DFT results

[DFT-r2SCAN] AlB2-type HfB2(11-20) slab (space group P6/mmm), 10.9 Å thick film: average nearest-neighbor distance = 2.015 angstrom, vertical distance between the film's topmost and bottommost nuclei = 9.541 angstrom, minimum interatomic distance = 1.726 angstrom
[DFT-r2SCAN] L21 TiPd2Al(110) slab, 15.3 Å thick film: average nearest-neighbor distance = 2.639 angstrom, vertical distance between the film's topmost and bottommost nuclei = 13.22 angstrom, minimum interatomic distance = 2.563 angstrom
[DFT-r2SCAN] CaAu2GaAl(100) slab (space group I-4m2), 6.2 Å thick film: average nearest-neighbor distance = 2.660 angstrom, vertical distance between the film's topmost and bottommost nuclei = 4.418 angstrom, minimum interatomic distance = 2.512 angstrom
[DFT-PBEsol] CrIr5(110) slab (space group Amm2), 4.6 Å thick film (remark: doubtful): average nearest-neighbor distance = 2.487 angstrom, vertical distance between the film's topmost and bottommost nuclei = 3.162 angstrom, minimum interatomic distance = 2.416 angstrom
[DFT-r2SCAN] Ca4Pt3(10-11) slab (space group R-3m), 8.3 Å thick film: average nearest-neighbor distance = 2.826 angstrom, vertical distance between the film's topmost and bottommost nuclei = 7.277 angstrom, minimum interatomic distance = 2.742 angstrom
[DFT-r2SCAN] SrScAs(100) slab (space group P4/nmm), 10.6 Å thick film: average nearest-neighbor distance = 2.877 angstrom, vertical distance between the film's topmost and bottommost nuclei = 8.990 angstrom, minimum interatomic distance = 2.639 angstrom
[DFT-r2SCAN] Ag2Nb3Se6Te(010) slab (space group Amm2), 15.2 Å thick film: average nearest-neighbor distance = 2.600 angstrom, vertical distance between the film's topmost and bottommost nuclei = 13.88 angstrom, minimum interatomic distance = 2.447 angstrom
[DFT-HSE06] MgHgZn2S4 (space group R3m), (11-20) surface, 9.8 Å film: average nearest-neighbor distance = 2.352 angstrom, vertical distance between the film's topmost and bottommost nuclei = 8.585 angstrom, minimum interatomic distance = 2.247 angstrom